Calculated properties

tetragonal Cs3Ag2Cl3IBr (No. 119) was studied in PET-OMat-S (machine-learned potential), where its formation enthalpy equals -1.40 eV per atom. hexagonal Sr6RhSb2 (No. 189) was studied in HSE03, where its calculated E_g equals 0.00 eV. orthorhombic SnGeTe2 (No. 26) was studied in r2SCAN+rVV10, where its unit-cell edge length a equals 4.256 Å, its cell length b equals 4.766 Å, its c equals 11.93 Å, its ρ_calc equals 6.126 g/cm^3, its mean distance to the closest neighbouring atom equals 2.802 Å and its mean layer spacing equals 5.967 Å. The (11-20) surface of Ca4N2ClI (R-3m) (7.4 Å film) was studied in DFT (LDA), where its calculated E_g equals 1.50 eV.